First-principles data

Formula  Space group  Functional  Result
Sc2GaN  R-3m  r2SCAN  Sc–N nearest-neighbor distance 2.23 Å; Sc–Ga nearest-neighbor distance 2.91 Å
In2MoO6  P42/mnm  r2SCAN  Mo–O nearest-neighbor distance 1.92 Å; In–O nearest-neighbor distance 2.13 Å
tetragonal Mn2YGe2  I4/mmm, tetragonal  r2SCAN  Mn–Ge nearest-neighbor distance 2.51 Å; Y–Ge nearest-neighbor distance 3.15 Å
tetragonal RuMnO4  I4_1md, tetragonal  r2SCAN+U  Mn–O nearest-neighbor distance 1.90 Å; Ru–O nearest-neighbor distance 1.94 Å
MgSb4Te7  P-3m1  r2SCAN+rVV10  Mg–Te nearest-neighbor distance 2.97 Å; Sb–Te nearest-neighbor distance 2.98 Å
beta-yttrium sulfofluoride  -  r2SCAN  Y–F nearest-neighbor distance 2.33 Å; Y–S nearest-neighbor distance 2.74 Å
Sr6GaN5  P63/mcm  r2SCAN  Ga–N nearest-neighbor distance 1.89 Å; Sr–N nearest-neighbor distance 2.59 Å
monoclinic CrCsP2S7  C2, monoclinic  r2SCAN  P–S nearest-neighbor distance 2.02 Å; Cr–S nearest-neighbor distance 2.42 Å; Cs–S nearest-neighbor distance 3.59 Å